{"compound": "GeSbScSe₄", "space_group": "I4̄m2", "method": "RPBE", "remark": "doubtful: the gap is so narrow that the bands may be crossed or inverted", "calculated band-gap energy [eV]": 0.13}
{"compound": "ordered Sn₁.₅Ge₃.₅C", "space_group": "Cm", "method": "PET-OMAD-S (machine-learned potential)", "remark": "without LO-TO splitting", "ω_max(Γ) [cm^-1]": 608}
{"compound": "GeSc2Te4", "space_group": "F222", "method": "GGA-PBEsol", "remark": "doubtful: the gap is so narrow that the bands may be crossed or inverted", "calculated band-gap energy [eV]": 0.07}
{"compound": "La3Ga2Al2Cl", "space_group": "Cm", "system": "-0.8% uniaxial strain along [010]", "method": "MACE-MPA-0 (machine-learned potential)", "total energy per atom referenced to zero strain [meV per atom]": 0.402, "stress along the uniaxial loading direction (positive for tension) [GPa]": -0.654}